First-principles data

## zinc-blende SiGe [F-43m, No. 216], substitutional antimony impurity at the silicon site (Sb<sub>Si</sub>), 1 in every 16 substituted
WC results
substitution energy: 0.85 eV

## rock-salt SnTe [Fm-3m], P substituting for Te, 1 in 16
LDA results
remark: doubtful: it includes the strain energy of another functional's geometry
substitution energy: 0.93 eV

## CaSnF6 [R-3], Ga substituting for Sn, 1 in 4
revPBE results
remark: doubtful: it includes the strain energy of another functional's geometry
substitution energy: 2.42 eV

## CsCl-type RuSi [Pm-3m, No. 221], substitutional arsenic impurity at the silicon site (As<sub>Si</sub>), 1 in every 16 substituted
r2SCAN results
substitution energy: 1.75 eV